Computed values

r2SCAN+SOC run on Zn₂Cd₄BeMgTe₈ in Cm (remark: doubtful: it includes the strain energy of another functional's geometry) finished: energy of mixing from MgCd2ZnTe4 and BeCd2ZnTe4 in the P3m1 structure = -3.458 meV/atom